First-principles data

crystal	space group	system	functional	result
Ga3AlSb4	P-4m2	-	DFT (PBEsol)	computed widest gap near the Fermi level 0.283 eV; computed gap between filled and empty levels 0.283 eV
BiSc5Si2	#69	Zn substituting for Si (Zn_{Si}), 1 in 8	r2SCAN meta-GGA	density of states within about 0.4 eV of the Fermi level 1.040 states/eV per atom